Within AM05, Ga4B3P7 (R3m) (remark: doubtful: it includes the strain energy of another functional's geometry) is found to have a formation energy of -0.16 eV/atom.
Within r2SCAN+rVV10, PbGe9 (Cm) is found to have a formation energy of 0.08 eV/atom.
RhHfLiSi (F-43m) was studied in SCAN, where its formation energy equals -0.88 eV/atom.
GaAlCo4Fe2C2 (I4/mmm) was studied in DFT-r2SCAN, where its formation energy equals -0.03 eV/atom.
Within DFT-r2SCAN, Ba4CuAg7 (Fmm2) is found to have a formation energy of -0.25 eV/atom.
Sn3CdCaO8 (Cm) was studied in MACE-MPA-0+D3(BJ) (machine-learned potential), where its formation energy equals -2.04 eV/atom.
Within vdW-DF2, AuTiZr (Imma) (remark: doubtful: it includes the strain energy of another functional's geometry) is found to have a formation energy of -0.17 eV/atom.
CaGeI4 (C2/m) was studied in DFT (LDA) (remark: doubtful: it includes the strain energy of another functional's geometry), where its formation energy equals -1.33 eV/atom.